DFT results

Co4PtAl5 (P4/mmm, No. 123), (001) in-plane biaxial strain of -0.8% by SG4 -> density of states within about 0.2 eV of the Fermi energy 0.325 states/eV per atom, elastic strain energy 1.334 meV/atom, avg. in-plane stress (+ = tension) -2.258 GPa
BaPd2Ga (R-3m), -0.5% biaxial strain in the (0001) plane by PBEsol -> density of states within about 0.2 eV of the Fermi energy 0.469 states/eV per atom, average Fermi velocity 5.073 10⁵ m/s, elastic strain energy 0.600 meV/atom, avg. in-plane stress (+ = tension) -0.679 GPa
B2 RhAl (Pm-3m), +2% biaxial strain in the (110) plane, other dimensions held by TASK -> density of states within about 0.2 eV of the Fermi energy 0.294 states/eV per atom, average Fermi velocity 5.741 10⁵ m/s
Ca6Zn2N (Fm-3m), on the lattice of Ca6Mg2N by r2SCAN (remark: doubtful) -> density of states within about 0.2 eV of the Fermi energy 0.728 states/eV per atom
CaAu5Si2 (Immm) by LDA -> density of states within about 0.2 eV of the Fermi energy 0.318 states/eV per atom
Nb4Cr2IrRh (P4/mmm, No. 123) by PBEsol -> density of states within about 0.2 eV of the Fermi energy 0.713 states/eV per atom
Cu5AgSe (P4/mmm, No. 123) by HISS -> density of states within about 0.2 eV of the Fermi energy 0.187 states/eV per atom
Ca4Pt4AlCd (Pmmm) by PBEsol (remark: doubtful) -> density of states within about 0.2 eV of the Fermi energy 0.356 states/eV per atom
CoGe (F-43m) by LDA -> density of states within about 0.2 eV of the Fermi energy 0.651 states/eV per atom, average Fermi velocity 4.869 10⁵ m/s
SrCrO2 (P4/mmm) by optB88-vdW (remark: not the ground state) -> density of states within about 0.2 eV of the Fermi energy 0.738 states/eV per atom, average Fermi velocity 2.078 10⁵ m/s, degree of spin polarisation around EF 75.24 %, maximum local spin moment 2.768 Bohr magnetons
AlB2-type NbB2 (P6/mmm, No. 191), +4.5% shear, axes [1-100] and [11-20] by LDA -> density of states within about 0.2 eV of the Fermi energy 0.346 states/eV per atom, average Fermi velocity 8.030 10⁵ m/s
CoCu (Amm2) by PBEsol -> density of states within about 0.2 eV of the Fermi energy 0.824 states/eV per atom, degree of spin polarisation around EF -57.78 %, maximum local spin moment 1.606 Bohr magnetons
RuPd2NiSi4 (Pm, No. 6), -0.5% uniaxial strain parallel to [010] by r2SCAN -> density of states within about 0.2 eV of the Fermi energy 0.211 states/eV per atom, elastic strain energy 0.099 meV/atom, stress along the uniaxial loading direction (positive for tension) -0.636 GPa
ZrMoS4 (C2/m, No. 12) by rev-vdW-DF2 -> density of states within about 0.2 eV of the Fermi energy 0.616 states/eV per atom, G_Hill 32.35 GPa, polycrystalline Young's modulus (Hill) 78.15 GPa, ν_VRH 0.208
Z-phase NbCrN by revTPSS -> density of states within about 0.2 eV of the Fermi energy 0.371 states/eV per atom
UFe2Si2 (I4/mmm, No. 139) by PBEsol+SOC -> density of states within about 0.2 eV of the Fermi energy 1.072 states/eV per atom, maximum local spin moment 0.132 Bohr magnetons, magnitude of the largest atomic orbital magnetic moment 0.156 Bohr magnetons